Simulation summary

Calculations on an O atom (bonded to 2 In, 1 Ga and 1 Zn; 3.69 Å from the defect) at an O vacancy holding one H (charge +1; as H on metal; the missing O was bonded to 1 Ga and 3 Zn; nearest metals Ga at 1.8 Å, Zn at 2.1 Å, Zn at 2.3 Å, Zn at 2.8 Å and Zn at 2.9 Å) in melt-quenched amorphous InGaZnO4 (quench rate 270 K/ps) with r2SCAN (remark: not checked against measurements; a learned potential made the glass; without the cell's charged background, about 0.2 eV higher per unit of positive charge; with the core hole its sign may differ) yield an initial-state O 1s binding-energy shift (relative to its element's mean in the defect-free film) of -0.14 eV and an initial-state O 1s binding-energy shift (relative to the same atom without the defect) of 0.03 eV.